When BiGeTe3 in Cmc21 (temperature: 900, bands: hse06, doping: 20) is calculated with Boltzmann transport in two models of scattering (r2SCAN's bands fitted to HSE06's, with spin-orbit coupling), the two-signed Seebeck coefficient S (T = 900 K) is 0.0 uV/K.
We ran Boltzmann transport in two models of scattering (r2SCAN's bands fitted to HSE06's, without spin-orbit coupling) on rhombohedral Bi3SbS6 in R-3m, No. 166 (temperature: 900, bands: hse06, doping: 19) and found that its two-signed Seebeck coefficient S (T = 900 K) is 0.0 uV/K.
When tetragonal Ag3AuIn2Ga2Te8 in P-4, No. 81 (temperature: 900, bands: hse06, doping: 19) is calculated with Boltzmann transport in two models of scattering (r2SCAN's bands fitted to HSE06's, with spin-orbit coupling), the two-signed Seebeck coefficient S (T = 900 K) is -269 uV/K.
We ran Boltzmann transport in two models of scattering (r2SCAN's bands fitted to HSE06's, with spin-orbit coupling) on monoclinic SnGeTeSe in P2_1/m, No. 11 (temperature: 900, bands: hse06, doping: 19) and found that its two-signed Seebeck coefficient S (T = 900 K) is 282 uV/K.